the study of a defect (r2SCAN, against HSE06's band edges) predicts that an interstitial chlorine atom in pyrochlore Y2Ge2O7 has an E_f(defect) at EF = (EV + EC)/2 for the most favorable chemical potentials of 8.24 eV and a mid-gap formation enthalpy ΔHf of the Cl interstitial (Δμ_Cl = 0 relative to the element) of 7.04 eV.

the study of a defect (r2SCAN+rVV10, against HSE06's band edges) gives an interstitial hydrogen atom in antifluorite Be2C an E_f(defect) at EF = (EV + EC)/2 for the most favorable chemical potentials of 3.09 eV.

the study of a defect (r2SCAN, against HSE06's band edges, with one trapped carrier's self-interaction removed) predicts that beryllium replacing aluminum in Al2GaAg2LiO6 (space group No. 166) has an E_f(defect) at EF = (EV + EC)/2 for the most favorable chemical potentials of 1.38 eV.

the study of a defect (r2SCAN+rVV10, against HSE06's band edges) predicts that an interstitial hydrogen atom in GaBeHgCuTe4 (space group No. 82) has an E_f(defect) at EF = (EV + EC)/2 for the most favorable chemical potentials of 1.91 eV.

the study of a defect (r2SCAN+rVV10, against HSE06's band edges) gives phosphorus replacing sulfur in Be2Zn2HgS5 (space group No. 5) an E_f(defect) at EF = (EV + EC)/2 for the most favorable chemical potentials of 1.38 eV.

the study of a defect (r2SCAN, against HSE06's band edges) gives phosphorus replacing sulfur in TiCu3AgS4 (space group No. 215) an E_f(defect) at EF = (EV + EC)/2 for the most favorable chemical potentials of 0.90 eV.

the study of a defect (r2SCAN+rVV10, against HSE06's band edges) predicts that an interstitial hydrogen atom in Be3CdTe4 (space group No. 121) has an E_f(defect) at EF = (EV + EC)/2 for the most favorable chemical potentials of 1.46 eV.

the study of a defect (r2SCAN, against HSE06's band edges, with one trapped carrier's self-interaction removed) gives silver replacing beryllium in wurtzite BeS (space group No. 186) an E_f(defect) at EF = (EV + EC)/2 for the most favorable chemical potentials of 0.57 eV.

the study of a defect (r2SCAN, against HSE06's band edges) predicts that an interstitial hydrogen atom in Be7Si7B2As16 (space group No. 81) has an E_f(defect) at EF = (EV + EC)/2 for the most favorable chemical potentials of 1.46 eV.

the study of a defect (r2SCAN+rVV10, against HSE06's band edges) gives Pd on Ag's site in KAgMgSnO4 (space group P21/c) an E_f(defect) at EF = (EV + EC)/2 for the most favorable chemical potentials of 1.95 eV.

the study of a defect (r2SCAN+rVV10, against HSE06's band edges) predicts that an interstitial cobalt atom in MoTe2O7 (space group No. 2) has an E_f(defect) at EF = (EV + EC)/2 for the most favorable chemical potentials of 0.31 eV and a mid-gap formation enthalpy ΔHf of the Co interstitial (Δμ_Co = 0 relative to the element) of -1.08 eV.

the study of a defect (r2SCAN+rVV10, against HSE06's band edges, with one trapped carrier's self-interaction removed) predicts that magnesium replacing aluminum in Al2Te2Se (space group No. 9) has an E_f(defect) at EF = (EV + EC)/2 for the most favorable chemical potentials of 0.31 eV.

the study of a defect (r2SCAN+rVV10, against HSE06's band edges) gives a vacant copper site in CdCu2SiS4 (space group No. 31) an E_f(defect) at EF = (EV + EC)/2 for the most favorable chemical potentials of -0.18 eV.

the study of a defect (r2SCAN+rVV10, against HSE06's band edges) gives N on O's site in TiRuO3 (space group R-3) an E_f(defect) at EF = (EV + EC)/2 for the most favorable chemical potentials of 1.84 eV.

the study of a defect (r2SCAN, against HSE06's band edges) predicts that an interstitial hydrogen atom in ZnLuAsO (space group No. 166) has an E_f(defect) at EF = (EV + EC)/2 for the most favorable chemical potentials of 0.51 eV.

the study of a defect (r2SCAN+rVV10, against HSE06's band edges) predicts that an interstitial hydrogen atom in BiK3O (space group No. 8) has an E_f(defect) at EF = (EV + EC)/2 for the most favorable chemical potentials of 1.06 eV.

the study of a defect (r2SCAN, against HSE06's band edges) predicts that an interstitial chlorine atom in monoclinic WMgO4 has an E_f(defect) at EF = (EV + EC)/2 for the most favorable chemical potentials of 5.56 eV and a mid-gap formation enthalpy ΔHf of the Cl interstitial (Δμ_Cl = 0 relative to the element) of 4.36 eV.

the study of a defect (r2SCAN+rVV10, against HSE06's band edges) gives calcium replacing potassium in ordered Cs0.75K0.25Au (space group No. 123) an E_f(defect) at EF = (EV + EC)/2 for the most favorable chemical potentials of 0.02 eV.

the study of a defect (r2SCAN+rVV10, against HSE06's band edges) predicts that Al on Si's site in Zn2SnSiN4 (space group Pmn21) has an E_f(defect) at EF = (EV + EC)/2 for the most favorable chemical potentials of 0.82 eV.

the study of a defect (r2SCAN, against HSE06's band edges) gives an interstitial hydrogen atom in AlCuTe2 (space group No. 33) an E_f(defect) at EF = (EV + EC)/2 for the most favorable chemical potentials of 1.28 eV.

the study of a defect (r2SCAN+rVV10, against HSE06's band edges) gives an interstitial hydrogen atom in AgBaPoF (space group No. 129) an E_f(defect) at EF = (EV + EC)/2 for the most favorable chemical potentials of 2.19 eV and an E_f(H_i⁺, EF = E_VBM) of 1.35 eV.

the study of a defect (r2SCAN, against HSE06's band edges) gives an interstitial hydrogen atom in La6Ge2RuS14 (space group No. 143) an E_f(defect) at EF = (EV + EC)/2 for the most favorable chemical potentials of 1.48 eV.

the study of a defect (r2SCAN, against HSE06's band edges) gives interstitial H in ErAlO3 (space group Pnma) an E_f(defect) at EF = (EV + EC)/2 for the most favorable chemical potentials of 2.69 eV.

the study of a defect (r2SCAN+rVV10, against HSE06's band edges) gives phosphorus replacing sulfur in Ga2Zn2S5 (space group No. 5) an E_f(defect) at EF = (EV + EC)/2 for the most favorable chemical potentials of 1.09 eV.

the study of a defect (r2SCAN, against HSE06's band edges) gives interstitial H in scheelite-type BaWO4 (space group I41/a) an E_f(defect) at EF = (EV + EC)/2 for the most favorable chemical potentials of 1.21 eV.

the study of a defect (r2SCAN+rVV10, against HSE06's band edges) predicts that an interstitial hydrogen atom in NbTaLi2O4 (space group No. 51) has an E_f(defect) at EF = (EV + EC)/2 for the most favorable chemical potentials of 2.88 eV and an E_f(H_i⁺, EF = E_VBM) of 1.62 eV.

the study of a defect (r2SCAN, against HSE06's band edges) predicts that arsenic replacing selenium in Cu3PSe4 (space group No. 31) has an E_f(defect) at EF = (EV + EC)/2 for the most favorable chemical potentials of 0.87 eV.

the study of a defect (r2SCAN, against HSE06's band edges) predicts that an interstitial gold atom in double perovskite MgLa2GeO6 has an E_f(defect) at EF = (EV + EC)/2 for the most favorable chemical potentials of 7.83 eV and a mid-gap formation enthalpy ΔHf of the Au interstitial (Δμ_Au = 0 relative to the element) of 7.83 eV.

the study of a defect (r2SCAN+rVV10, against HSE06's band edges) predicts that an interstitial hydrogen atom in Nb3Al2SeI13 (space group No. 1) has an E_f(defect) at EF = (EV + EC)/2 for the most favorable chemical potentials of 1.06 eV.

the study of a defect (r2SCAN, against HSE06's band edges) gives calcium replacing yttrium in AgYBr4 (space group No. 65) an E_f(defect) at EF = (EV + EC)/2 for the most favorable chemical potentials of -0.22 eV.

the study of a defect (r2SCAN, against HSE06's band edges, with one trapped carrier's self-interaction removed) gives nitrogen replacing oxygen in GaScCu2O4 (space group No. 10) an E_f(defect) at EF = (EV + EC)/2 for the most favorable chemical potentials of 3.07 eV.

the study of a defect (r2SCAN+rVV10, against HSE06's band edges) predicts that an interstitial hydrogen atom in AgBaTeF (space group No. 129) has an E_f(defect) at EF = (EV + EC)/2 for the most favorable chemical potentials of 2.28 eV and an E_f(H_i⁺, EF = E_VBM) of 1.31 eV.